First-principles data

Calculations on FeO2Se4VY2 (space group C2/m) with PBEsol+SOC yield an average DOS within approximately ±0.4 eV of the Fermi level of 0.720 states/eV per atom, a largest local magnetic moment (spin contribution) of 1.489 μ_B, a largest single-atom μ_orb (magnitude) of 0.108 μ_B and an E_mix (ref. YVOSe2 and YFeOSe2, both C2/m) of -42.05 meV atom⁻¹.
With SevenNet-0 (machine-learned potential), we obtain for MgPbSSe (space group C2/m) an average volume per atom of 23.8 Å3/atom.
Calculations on Br3Rh (space group C2/m) with vdW-DF2 yield an average volume per atom of 29.1 Å3/atom.
With vdW-DF-cx, we obtain for In2Se5 (space group I4/m) a conduction-band effective mass of 0.18 m_0.
Calculations on TiSnTe4 (space group P3m1) with HSE06+D3(BJ) yield a bulk modulus K of 38 GPa.
Calculations on B2GeMgN4 (space group I-42m) (under uniaxial strain of +2.4% in the [100] direction, other dimensions fixed) with r2SCAN meta-GGA yield a total (electronic + ionic) dielectric constant of 12.5.
With r²SCAN+SOC, we obtain for MoTa2W3 (space group P2/m) an average volume per atom of 16.4 Å3/atom.
With optB86b-vdW, we obtain for As3Sc4Se (space group Pm-3m) an average volume per atom of 20.2 Å3/atom.
With r²SCAN+D3(BJ), we obtain for Hf2ZrS4Te2 (space group P3m1) (at 1 GPa) (remark: without LO-TO splitting) a highest phonon wavenumber at q = 0 (without LO–TO splitting) of 321 cm-1.
With DFT-LDA, we obtain for AlBiCdTe (space group R3m) an average volume per atom of 31.9 Å3/atom.
With PET-OMAD-S (machine-learned potential), we obtain for CdPb4Te5 (space group R-3m) a second-order elastic constant C44 of 26.27 GPa, a VRH Poisson's ratio of 0.332, a polycrystalline longitudinal sound velocity of 2.797 km/s, an aggregate shear-wave velocity V_S of 1.402 km/s and a Θ_D (elastic) of 147.4 K.
With HSE06 hybrid DFT, we obtain for O4SnTi (space group I-4m2) a ΔE_f of -2.42 eV per atom.